DFT results

Calculations on Ca-doped antipolar orthorhombic Pbca Hf$_{0.5}$Zr$_{0.5}$O$_2$ with 3.12% Ca on the cation sites and 1.56% charge-compensating O vacancies on the O sites (in-plane lattice fixed to the polar phase's (001) plane at +3% biaxial strain, most stable orientation of this phase, one Zr$_{16}$Hf$_{15}$CaO$_{63}$ special quasirandom structure) with r²SCAN+rVV10 yield a CN_eff(Ca) of 6.0, a mean bond length at Ca sites of 2.343 angstrom, a CN_eff(Hf) of 6.6, a mean bond length at Hf sites of 2.146 angstrom, a CN_eff(Zr) of 6.7 and a mean bond length at Zr sites of 2.164 angstrom.